{"compound": "IrPbAgH₆", "space_group": "P3m1", "method": "PBEsol", "lowest optical phonon at the zone centre (negative if imaginary) [cm⁻¹]": -158.7, "mean electronic relative permittivity": 7.925, "long-wavelength refractive index (mean over directions)": 2.815, "birefringence (extraordinary less ordinary index)": -0.394}